Within r2SCAN+rVV10, BaGdCuTe₃ [Cmcm, orthorhombic] is found to have a largest sphere-integrated spin magnetisation of 7.01 Bohr magnetons, a mean spin-splitting energy over the uppermost 1 eV of the occupied bands of 0.008 eV, an avg. spin splitting (CBM to CBM + 1 eV) of 0.003 eV and a min E(other magnetic orders) − min E(altermagnetic orders) of 0.1 meV per magnetic atom. MgCo4In6 [I-42m] was studied in r²SCAN, where its largest sphere-integrated spin magnetisation equals 1.63 Bohr magnetons and its min E(other magnetic orders) − min E(altermagnetic orders) equals -159 meV per magnetic atom.